Calculated properties

Task: estimate the r2SCAN result for tetragonal Rb₂SCl₄ (I4/mmm).
Answer: modulus of rigidity (Hill average) 7.32 GPa, Hill-averaged Young's modulus 18.43 GPa, C11 21.37 GPa, C12 6.98 GPa and C13 8.82 GPa

Task: estimate the PET-OMat-S (machine-learned potential) result for LiTaPtZn (F-43m).
Answer: modulus of rigidity (Hill average) 67.72 GPa, Hill-averaged Young's modulus 177.9 GPa, C11 199.7 GPa, C12 138.8 GPa, C44 114.7 GPa and Poisson's ratio (Hill) 0.314

Q: What does PBEsol give for LuZrSbO6 (P312)?
A: The modulus of rigidity (Hill average) is 74.65 GPa, the Hill-averaged Young's modulus is 193.2 GPa, the C11 is 295.5 GPa, the C12 is 140.5 GPa and the C13 is 108.5 GPa.

Task: estimate the MACE-MPA-0 (machine-learned potential) result for cubic Se (Pm3̄m).
Answer: modulus of rigidity (Hill average) 14.36 GPa, Hill-averaged Young's modulus 40.26 GPa, C11 96.56 GPa, C12 53.73 GPa, C44 10.94 GPa and Poisson's ratio (Hill) 0.401
In experiments on Se (amorphous), the Young's modulus is 10 GPa and the Poisson's ratio is 0.33. In experiments on Se (trigonal gray, P3121), the shear modulus is 6.6 GPa (polycrystal).

Q: What does HSE06 give for hexagonal Al₃Ga₂PdLi₃ (P6̄2m)?
A: The modulus of rigidity (Hill average) is 36.05 GPa, the Hill-averaged Young's modulus is 92.32 GPa, the C11 is 146.2 GPa, the C12 is 41.87 GPa, the C13 is 34.88 GPa and the C33 is 119.3 GPa.

Task: estimate the MACE-MPA-0+D3(BJ) (machine-learned potential) result for hexagonal Al₂O₃ (P6₃/mmc).
Answer: modulus of rigidity (Hill average) 117.3 GPa, Hill-averaged Young's modulus 299.7 GPa, C11 392.0 GPa, C12 227.7 GPa, C13 109.9 GPa and C33 366.5 GPa
When Al2O3 (phase not stated) is measured, the shear modulus is 163.4 GPa. When Al2O3 (α, R-3c) is measured, the Young's modulus is 380 GPa.

Task: estimate the SevenNet-l3i5 (machine-learned potential) result for hexagonal Pd₁₅Pt (P6̄m2).
Answer: modulus of rigidity (Hill average) 49.88 GPa, Hill-averaged Young's modulus 136.2 GPa, C11 249.7 GPa, C12 150.7 GPa, C13 114.5 GPa and C33 260.3 GPa

Task: estimate the EAM (force field) result for hexagonal CuCo₅ (P6̄m2).
Answer: modulus of rigidity (Hill average) 64.89 GPa, Hill-averaged Young's modulus 172.9 GPa, C11 255.6 GPa, C12 145.8 GPa, C13 104.8 GPa and C33 324.7 GPa

Task: estimate the SevenNet-0+D3(BJ) (machine-learned potential) result for Al3InS4F4 (P3m1).
Answer: modulus of rigidity (Hill average) 11.23 GPa, Hill-averaged Young's modulus 29.57 GPa, C11 63.64 GPa, C12 27.82 GPa, C13 11.39 GPa and C33 32.92 GPa

Task: estimate the r2SCAN result for Sr3CdO4 (Pm-3m).
Answer: modulus of rigidity (Hill average) 60.36 GPa, Hill-averaged Young's modulus 151.1 GPa, C11 195.8 GPa, C12 54.22 GPa and C44 54.24 GPa

Q: What does PET-OMat-S (machine-learned potential) give for rhombohedral Cu₃Ru₂ (R3̄m)?
A: The modulus of rigidity (Hill average) is 77.22 GPa, the Hill-averaged Young's modulus is 202.4 GPa, the C11 is 320.9 GPa, the C12 is 121.2 GPa, the C13 is 109.8 GPa and the C33 is 284.8 GPa.

Q: What does MACE-MPA-0 (machine-learned potential) give for hexagonal PdCaP (P6₃/mmc) (on the lattice of SrPdP)?
A: The modulus of rigidity (Hill average) is 20.29 GPa, the Hill-averaged Young's modulus is 53.50 GPa, the C11 is 104.3 GPa, the C12 is 60.36 GPa, the C13 is 21.17 GPa and the C33 is 61.15 GPa.

Q: What does SevenNet-0+D3(BJ) (machine-learned potential) give for cubic TaAlCa₂O₆ (Fm3̄m)?
A: The modulus of rigidity (Hill average) is 100.5 GPa, the Hill-averaged Young's modulus is 255.1 GPa, the C11 is 325.2 GPa, the C12 is 113.5 GPa, the C44 is 97.08 GPa and the Poisson's ratio (Hill) is 0.269.

Task: estimate the r2SCAN result for trigonal PdCaPO₆ (P312).
Answer: modulus of rigidity (Hill average) 64.53 GPa, Hill-averaged Young's modulus 166.2 GPa, C11 298.6 GPa, C12 131.3 GPa, C13 70.99 GPa and C33 141.4 GPa

Q: What does PET-OMat-S+D3(BJ) (machine-learned potential) give for In4AlN5 (Cm)?
A: The modulus of rigidity (Hill average) is 62.80 GPa, the Hill-averaged Young's modulus is 163.5 GPa, the Poisson's ratio (Hill) is 0.301, the calculated Vickers hardness (empirical relation) is 9.483 GPa, the longitudinal sound speed in the polycrystalline material is 5.893 km s⁻¹ and the polycrystalline transverse sound velocity is 3.142 km s⁻¹.

Task: estimate the PET-MAD-S 1.6 (machine-learned potential) result for tetragonal Nb₂Ge (I4/mcm).
Answer: modulus of rigidity (Hill average) 85.27 GPa, Hill-averaged Young's modulus 217.5 GPa, C11 262.8 GPa, C12 110.5 GPa, C13 113.9 GPa and C33 249.2 GPa

Task: estimate the r2SCAN result for rhombohedral BiAlRbH (R3m).
Answer: modulus of rigidity (Hill average) 15.53 GPa, Hill-averaged Young's modulus 38.57 GPa, C11 56.53 GPa, C12 20.75 GPa and C13 8.68 GPa

Task: estimate the PET-OMat-S (machine-learned potential) result for Ti2RhAl5 (C2/m).
Answer: modulus of rigidity (Hill average) 49.85 GPa, Hill-averaged Young's modulus 131.5 GPa, Poisson's ratio (Hill) 0.319, longitudinal sound speed in the polycrystalline material 6.516 km s⁻¹, polycrystalline transverse sound velocity 3.359 km s⁻¹ and Θ_D (elastic) 447.5 K

Task: estimate the PET-MAD-S 1.6 (machine-learned potential) result for monoclinic Ba₄SiCl₄ (C2/m).
Answer: modulus of rigidity (Hill average) 7.23 GPa, Hill-averaged Young's modulus 19.14 GPa, Poisson's ratio (Hill) 0.323, longitudinal sound speed in the polycrystalline material 2.900 km s⁻¹, polycrystalline transverse sound velocity 1.482 km s⁻¹ and Θ_D (elastic) 144.2 K

Task: estimate the SevenNet-0 (machine-learned potential) result for hexagonal Cu₃YB₂ (P6/mmm).
Answer: modulus of rigidity (Hill average) 69.33 GPa, Hill-averaged Young's modulus 185.3 GPa, C11 242.7 GPa, C12 113.5 GPa, C13 175.8 GPa and C33 373.6 GPa

Task: estimate the PET-OMat-S (machine-learned potential) result for La2Ni17 (R-3m).
Answer: modulus of rigidity (Hill average) 67.40 GPa, Hill-averaged Young's modulus 175.3 GPa, C11 239.1 GPa, C12 105.8 GPa, C13 92.56 GPa and C33 259.6 GPa

Q: What does SevenNet-0 (machine-learned potential) give for rhombohedral Ni₉ScY₂ (R3̄m)?
A: The modulus of rigidity (Hill average) is 49.72 GPa, the Hill-averaged Young's modulus is 133.6 GPa, the C11 is 213.8 GPa, the C12 is 112.1 GPa, the C13 is 100.2 GPa and the C33 is 231.8 GPa.

Task: estimate the PET-OMat-S (machine-learned potential) result for tetragonal PdFeSb (P4/nmm).
Answer: modulus of rigidity (Hill average) 23.50 GPa, Hill-averaged Young's modulus 65.63 GPa, C11 144.1 GPa, C12 117.4 GPa, C13 67.31 GPa and C33 162.6 GPa

Q: What does MACE-MPA-0+D3(BJ) (machine-learned potential) give for hexagonal GaAlZn₄O₇ (P6₃/mmc)?
A: The modulus of rigidity (Hill average) is 47.09 GPa, the Hill-averaged Young's modulus is 128.7 GPa, the C11 is 222.1 GPa, the C12 is 157.2 GPa, the C13 is 102.6 GPa and the C33 is 283.3 GPa.